orthorhombic Gd2HfO5 (Cmcm, orthorhombic) | r²SCAN | magnetic moment per atom: 0.00 Bohr magnetons per atom
tetragonal Fe3NTi (P4/mmm, tetragonal) | r²SCAN | magnetic moment per atom: 1.53 Bohr magnetons per atom
3R-tantalum disulphide | rev-vdW-DF2 | magnetic moment per atom: 0.00 Bohr magnetons per atom
hexagonal ClScTe (P63mc, hexagonal) | PBE | magnetic moment per atom: 0.00 Bohr magnetons per atom
Mn4Fe3ZnC2 (R-3m) | r²SCAN | magnetic moment per atom: 0.00 Bohr magnetons per atom
LiCr7O8 (Immm) | r2SCAN+U (remark: the magnetic order is undecided) | magnetic moment per atom: 0.19 Bohr magnetons per atom
A15 SnZr3 (Pm-3n, cubic) | r²SCAN | magnetic moment per atom: 0.25 Bohr magnetons per atom
triclinic CuO8TmW2 (P-1, triclinic) | r²SCAN (remark: 4f moments left out) | magnetic moment per atom: 0.00 Bohr magnetons per atom
rhombohedral Cu3S3Y (R-3, rhombohedral) | r²SCAN | magnetic moment per atom: 0.00 Bohr magnetons per atom
HfMoO4(TeO3) (R3) | r²SCAN | magnetic moment per atom: 0.00 Bohr magnetons per atom
orthorhombic Co2F6Mn (Immm, orthorhombic) | r2SCAN+rVV10 | magnetic moment per atom: 0.00 Bohr magnetons per atom
orthorhombic LuO4Rb2Y (Pmma, orthorhombic) | r²SCAN | magnetic moment per atom: 0.00 Bohr magnetons per atom